{"formula": "KC6HO4Cl2·2H2O", "sg": "P21/c", "xc": "r²SCAN+rVV10", "me* along c [m_e]": 0.89}